Calculated properties

Crystal	Symmetry	System	Theory	Result	experimental value
AgAsS2	Cc	-	DD-r2SCANH with spin-orbit coupling	calculated energy gap 0.96 eV	AgAsS2 (phase not stated): band gap = 1.95 eV
LiSnTe3Y	Imm2	temperature: 600, bands: hse06, carriers: holes, doping: 19	r2SCAN's bands fitted to HSE06's (with spin-orbit coupling)	bandgap of the input band structure (HSE06 with SOC) 1.34 eV	-
Pd2Te3	P63/mmc	-	rev-vdW-DF2	net spin moment 0.00 μB/atom	-
As2TaW(10-11) surface	P-6m2	-	r2SCAN+rVV10	surface energy per unit area 2.01 J/m²	-
CsI5Pb2	Cmmm	-	r2SCAN+rVV10	crystal density 5.27 g/cm3; energy above the convex hull of competing phases 64 meV atom⁻¹; cohesion energy 2.72 eV per atom	-
MgN3Zr2	Immm	-	r2SCAN meta-GGA	555 nm reflectivity contrast between light polarizations 30 points	-
Be5CO5	Imm2	temperature: 300, grain: 20	HSE06 hybrid DFT	directionally averaged lattice thermal conductivity κL of the isotopically pure crystal at room temperature from the HSE06 phonon BTE 35.71 W m-1 K-1; four-phonon scattering fraction for heat-carrying phonons at room temperature (BTE, HSE06) 13.9 %; HSE06 BTE mean free path Λ50 at 50% thermal conductivity accumulation at room temperature 45.4 nm	-
CuFeSe2	I-42d	-	HSE06 hybrid DFT	calculated direct gap Eg^dir 1.52 eV	-
Sr3V2MoO9	P4/mmm	-	r2SCAN meta-GGA	modulus of rigidity (G) 108 GPa; Young's modulus 271 GPa	-
S4SiSrZn	P31	-	r2SCAN+rVV10	net spin moment 0.00 μB/atom	-
Mg2InSbN4	I-42m	-	r2SCAN meta-GGA	crystal density 5.09 g/cm3; energy above the convex hull of competing phases 29 meV atom⁻¹; cohesion energy 3.86 eV per atom	-
AsCd8I4P2Sb	P1	-	r2SCAN+rVV10	modulus of rigidity (G) 9 GPa; Young's modulus 26 GPa	-